First-principles data

[r2SCAN] Ca₃Sn₄ in Immm: mean imaginary dielectric constant ε₂ due to interband transitions at wavelengths of 800 to 2500 nm = 15
[r2SCAN] Mg₂ZrIn₄ in I4/mmm: mean imaginary dielectric constant ε₂ due to interband transitions at wavelengths of 800 to 2500 nm = 22
[r2SCAN] HfPd3Au2 in Cmmm: mean imaginary dielectric constant ε₂ due to interband transitions at wavelengths of 800 to 2500 nm = 23
[r2SCAN] Sc₄SiCBi in Cmcm: mean imaginary dielectric constant ε₂ due to interband transitions at wavelengths of 800 to 2500 nm = 17
[r2SCAN] Ti₅Si₂Sb₂ in Cmce: mean imaginary dielectric constant ε₂ due to interband transitions at wavelengths of 800 to 2500 nm = 39
[r2SCAN] Ca2PdN in Cmcm: mean imaginary dielectric constant ε₂ due to interband transitions at wavelengths of 800 to 2500 nm = 7.4
[r2SCAN] Pd4AuSn in C2/m: mean imaginary dielectric constant ε₂ due to interband transitions at wavelengths of 800 to 2500 nm = 33
[r2SCAN] In2Hf3S6 in C2/m: mean imaginary dielectric constant ε₂ due to interband transitions at wavelengths of 800 to 2500 nm = 7.0
[r2SCAN] ScRhCu₂ in I4/mmm: mean imaginary dielectric constant ε₂ due to interband transitions at wavelengths of 800 to 2500 nm = 23
[r2SCAN] BaAuSn₃ in I4mm: mean imaginary dielectric constant ε₂ due to interband transitions at wavelengths of 800 to 2500 nm = 32
[r2SCAN] YNiGaGe2 in Cmmm: mean imaginary dielectric constant ε₂ due to interband transitions at wavelengths of 800 to 2500 nm = 24
[r2SCAN] TiTa2P in Cmcm: mean imaginary dielectric constant ε₂ due to interband transitions at wavelengths of 800 to 2500 nm = 35
[r2SCAN] LaNiGa₃ in I4̄m2: mean imaginary dielectric constant ε₂ due to interband transitions at wavelengths of 800 to 2500 nm = 25
[r2SCAN] LaYSi in I4/mmm: mean imaginary dielectric constant ε₂ due to interband transitions at wavelengths of 800 to 2500 nm = 20
[r2SCAN] Sr₂Ir₂Si in C2/c: mean imaginary dielectric constant ε₂ due to interband transitions at wavelengths of 800 to 2500 nm = 22
[r2SCAN] Pd4Au3Sn2 in C2/m: mean imaginary dielectric constant ε₂ due to interband transitions at wavelengths of 800 to 2500 nm = 31